Task: estimate the PBE result for the (010) surface of InGa3As4 [Cm] (8.2 Å film).
Answer: ionization energy 5.08 eV

Task: estimate the PBE result for the (001) surface plane of rock-salt RbF [Fm-3m] (d_slab = 8.6 Å).
Answer: ionization energy 5.70 eV

Task: estimate the PBE result for the (100) surface plane of argutite (GeO2) (d_slab = 9.0 Å).
Answer: ionization energy 8.38 eV

Task: estimate the rev-vdW-DF2 result for a 2D sheet of SnPtS2Se2.
Answer: ionization energy 5.64 eV

Task: estimate the HSE06@PBE result for the (11-20) surface plane of rhombohedral PbCdSe2 [R-3m] (d_slab = 8.3 Å).
Answer: ionization energy 5.21 eV

Q: What does HSE06@PBE give for a 2D sheet of orthorhombic MgSn5O6 [Pmm2] (1-layer-thick film) (remark: doubtful)?
A: The ionization energy is 6.09 eV.

In experiments on InAs (F-43m), the ionisation energy is 5.31 eV (photothreshold).
Task: estimate the PBEsol result for the (10-10) surface of wurtzite InAs [P63mc] (14.9 Å film).
Answer: ionization energy 4.85 eV

Q: What does PBEsol give for the (11-20) surface plane of CuPt-ordered InP0.5As0.5 [R3m] (d_slab = 4.2 Å)?
A: The ionization energy is 5.24 eV.